Computed values

Ti(NH2)Br2(a) → TiBr2(a) + NH2(a), TiN(100), N/Ti termination; harmonic transition-state theory on RPBE//rev-vdW-DF2; log10 of the forward rate constant in s⁻¹ (200 °C): -1.5; log10 of the forward rate constant in s⁻¹ (300 °C): 1.0; log10 of the forward rate constant in s⁻¹ (400 °C): 2.7; log10 of the backward rate constant in s⁻¹ (300 °C, per site at unit coverages): 9.3
reaction Si(CH3)2(OC(CF3)(CHC(CF3)(O)))* → hfac* + Si(CH3)2* on Ir(111), hfac: hexafluoroacetylacetonate; rev-vdW-DF2; Si-O distance in the transition state (breaking bond): 2.39 Å; magnitude of the transition state's imaginary frequency (rigid slab): 104 cm-1; net Bader charge on the adsorbate in the transition state: 0.00 e; zero-point correction to the forward barrier: -0.04 eV